Simulation summary

formula; case; functional; remark; E_ads = E(surface + reactant) − E(surface) − E(reactant) [eV]; reaction energy from separated reactants to product [eV]
noncrystalline SiO2 surface with 4.1 OH per 100 Å²; "etch step (*O)2SiCl2 + Cl2(g) → (*O)SiCl3 + *OCl (Cl2 breaking the Si-O back bond; once the site has reacted with 1 HCl), reacting Si: initial d(Si-O) = 1.60, 1.61 Å, d(Si-Cl) = 2.03, 2.04 Å, 1.61 Å bond broken, 1.45 nm² supercell"; HSE06-D3(BJ)//r2SCAN+rVV10 with a CCSD(T) cluster correction; "not checked against measurements; one patch of a glass that a learned potential made; one site of one small amorphous model; the surface is metastable, as it has a lower form"; -0.45; 1.08